SrMgS2O8 in R-3, +3% biaxial strain in the (0001) plane | MACE-MPA-0 (machine-learned potential) (remark: without LO-TO splitting) | top zone-centre optical mode 1102 1/cm